tetragonal SrMg2PtIn intermetallic (space group I4mm, tetragonal), (100) surface, d_slab = 10.9 Å by PET-OMAD-S (machine-learned potential) -> surface energy per unit area 0.77 J/m^2
tetragonal strontium palladium zinc silicide Sr2Pd3ZnSi4 (space group P-4m2, tetragonal), As replacing Si (site 2 of 3), As doping level: 25% by r²SCAN -> density of states within about 0.4 eV of the Fermi energy 0.398 states/eV per atom